- Rh$_{2}$IrSb (space group I4/mmm), at the lattice parameters of Rh$_{2}$CoSb: r2SCAN mean nearest-neighbor separation 2.698 Å, average of the 12 shortest interatomic distances from the Ir site 2.748 Å